Computed values

DFT-PBE predicts that AuAgGa2 (Fm-3m) (at 3 GPa) has a density of states N(E) averaged over approximately E_F ± 0.2 eV of 0.365 states/eV per atom and an average Fermi velocity of 11.46 10⁵ m/s.

PET-OMat-S (machine-learned potential) predicts that rhombohedral Si2CGe (R3m) ([0001] axis strained uniaxially by +1.5%) has a volume of 15.4 Å^3/atom.

DFT-PBEsol gives a 2D sheet of CdTeMoO6 (in-plane uniaxial ε = +3%, ⊥ shortest lattice translation, other dimensions kept constant) an E_vac − E_VBM of 8.04 eV.

DFT-PBE predicts that rhombohedral Pb2HgGa2O6 (R-3m) (remark: doubtful: it includes the strain energy of another functional's geometry) has a ΔH_f of -0.93 eV atom⁻¹.

PET-OMAD-S (machine-learned potential) gives monoclinic Ge3SSeTe (Cm) ([001] axis strained uniaxially by +1.6%) a volume of 23.3 Å^3/atom.

PET-OMat-S (machine-learned potential) gives Fe3CoNi (Fmm2) (-2.4% biaxial strain in the (100) plane) a volume of 11.3 Å^3/atom.

DFT-PBE gives NaLiNb2O4 (P-3m1) (remark: without LO-TO splitting) a maximum zone-center phonon frequency (no LO-TO splitting) of 676 1/cm.

PBEsol+D3 gives rhombohedral ordered Mg0.5Zn0.5O (R-3m) ([0001] axis strained uniaxially by +1%) a ΔE vs. the undeformed cell of 0.841 meV atom⁻¹ and a uniaxial tensile stress (negative in compression) of 2.841 GPa.